Simulation summary

At the DFT (r2SCAN) level, HfV<sub>2</sub>Rh<sub>9</sub> (P-3m1, no. 164) (+1.6% biaxial strain in the (0001) plane, other dimensions held) shows a mean nearest-neighbour distance of 2.676 Å, a minimum distance from V to its nearest neighbors of 2.671 Å and a longest V bond length in the first coordination shell of 2.749 Å.

According to hybrid DFT (HSE06), MgGa<sub>2</sub>GeN<sub>4</sub> (I-42m, no. 121) (-1.5% uniaxial strain along [001], other dimensions held) has a mean nearest-neighbour distance of 1.901 Å, a minimum distance from Mg to its nearest neighbors of 2.049 Å and a longest Mg bond length in the first coordination shell of 2.049 Å.

At the hybrid DFT (HSE06) level, ZnInAsTe (R3m, no. 160) (on the lattice of ZnInAsSe) shows a mean nearest-neighbour distance of 2.470 Å and an average distance from the Te site to its 4 nearest neighbors of 2.626 Å.

According to DFT (r2SCAN), KLiO (Cmce, no. 64) (+0.75% shear strain between [100] and [010]) has a mean nearest-neighbour distance of 2.173 Å, a minimum distance from K to its nearest neighbors of 2.801 Å and a longest K bond length in the first coordination shell of 3.436 Å.

At the DFT (r2SCAN) level, ordered ZnYCuAs1.5P0.5 (Cm) (+2% biaxial strain in the (001) plane, other dimensions held) shows a mean nearest-neighbour distance of 2.554 Å, a minimum distance from Y to its nearest neighbors of 2.868 Å and a longest Y bond length in the first coordination shell of 3.569 Å.

At the DFT (r2SCAN) level, Cu2Ni3Sn2 (R-3m) (on the lattice of Au2Ni3Sn2) shows a mean nearest-neighbour distance of 2.565 Å and an average distance from the Cu site to its 11 nearest neighbors of 2.803 Å.

At the r2SCAN+D3(BJ) level, ZrTiSe2Te2 (P3m1) (+1% uniaxial strain along [11-20], other dimensions held) shows a mean nearest-neighbour distance of 2.688 Å, a minimum distance from Te to its nearest neighbors of 2.806 Å and a longest Te bond length in the first coordination shell of 2.899 Å.

According to DFT (r2SCAN), dicopper trioxide (Fdd2, no. 43) (on the lattice of Ag2O3) has a mean nearest-neighbour distance of 1.866 Å and an average distance from the Cu site to its 4 nearest neighbors of 1.936 Å.